Simulation summary

* monoclinic Ba4Sr3MgSi4 (space group Pm, #6): r2SCAN meta-GGA volume per atom 34.1 A^3/atom
* tetragonal NbPd6Zn (space group P4/mmm, #123): HSE06 hybrid DFT volume per atom 14.9 A^3/atom